Calculated properties

With HSEsol, we obtain for the (001) surface of monoclinic HfO2 in P21/c (7.8 Å film) (remark: doubtful: the cells may differ in a second way, such as a distortion that only some of them made, so their differences needn't come from the stated change) a theoretical Eg of 5.79 eV. Experimentally, bulk HfO2 (monoclinic, P21/c) has a band gap of 5.7 eV.